{"compound": "ZrBaO3", "space_group": "I4/mcm", "method": "DFT-PBEsol", "mean electron mass [electron masses]": 0.52}
{"compound": "Mg2Pb3S4Se", "space_group": "R3m", "method": "DFT-PBEsol", "remark": "doubtful: the gap is so narrow that the bands may be inverted", "mean electron mass [electron masses]": 0.30}
{"compound": "Sr4Ba2N3H3", "space_group": "C2/m", "system": "+0.5% biaxial strain in the (010) plane", "method": "HSE03", "mean electron mass [electron masses]": 0.59}
{"compound": "Y2OS2", "space_group": "P4/nmm", "system": "on the lattice of Bi2OS2", "method": "DFT-r2SCAN", "mean electron mass [electron masses]": 0.41}
{"compound": "SnY2Te4", "space_group": "P1", "system": "P1 order", "method": "WC", "mean electron mass [electron masses]": 0.59}
{"compound": "2H-WSe2", "system": "+2.25% shear strain between [11-20] and [1-100]", "method": "GFN1-xTB (tight binding)", "remark": "doubtful", "mean electron mass [electron masses]": 0.58}
{"compound": "ordered Ba0.5Sr0.5Cl2", "space_group": "P4/mmm", "system": "+2.4% biaxial strain in the (110) plane, other dimensions held", "method": "DFT (LDA)", "mean electron mass [electron masses]": 0.37}
{"compound": "RbAuF6", "space_group": "R-3m", "method": "optB88-vdW", "remark": "doubtful", "mean electron mass [electron masses]": 2.91}
{"compound": "CaRbSbBr6", "space_group": "P312", "method": "DFT-r2SCAN", "mean electron mass [electron masses]": 1.12}
{"compound": "CdIn2SiO6", "space_group": "R3", "system": "+4.5% uniaxial strain along [0001], other dimensions held", "method": "DFT-r2SCAN", "mean electron mass [electron masses]": 0.21}
{"compound": "AuVO3", "space_group": "R-3", "method": "DFT-PBEsol", "mean electron mass [electron masses]": 2.04}
{"compound": "TiAg2Rb2Se4", "space_group": "C222", "method": "DFT-PBEsol", "mean electron mass [electron masses]": 0.79}
{"compound": "CBr3F3Ge", "space_group": "C2/m", "method": "optB88-vdW", "mean electron mass [electron masses]": 1.86}
{"compound": "Ge6S3Se2Te", "space_group": "Cm", "method": "DFT-r2SCAN", "remark": "doubtful: the gap is so narrow that the bands may be inverted", "mean electron mass [electron masses]": 0.11}
{"compound": "C7BrF4N", "space_group": "Pna21", "system": "at 4 GPa", "method": "rVV10", "mean electron mass [electron masses]": 2.66}
{"compound": "TaInF6", "space_group": "R-3", "method": "DFT (LDA)", "remark": "doubtful", "mean electron mass [electron masses]": 3.16}